Calculated properties

Pb2BiTaO6 (Pmm2); rev-vdW-DF2; volume: 17.0 Å3/atom
trigonal NiAuSn2 (P-3m1); r²SCAN; volume: 19.5 Å3/atom
rhombohedral InGaSbAs (R3m); LDA; volume: 27.9 Å3/atom
AlB5P6 (P-62m); GFN1-xTB (tight binding); volume: 17.4 Å3/atom